DFT results

## low-density a-InGaZnO$_{4}$ (ρ = 5.24 g/cm³), Ga atom (bonded to 4 O; 2.25 Å from the defect) at an O vacancy (charge +2; the missing O was bonded to 2 Ga and 1 Zn; nearest metals Ga at 2.2 Å, Zn at 2.3 Å, Ga at 2.6 Å, Zn at 3.0 Å and Ga at 3.3 Å)
HSE06 on r²SCAN geometries results
remark: such values missed their lab check; a learned potential made the glass; the structure isn't a minimum in HSE06; includes a lasting rearrangement of the glass
⁷¹Ga C_Q: 19.8 MHz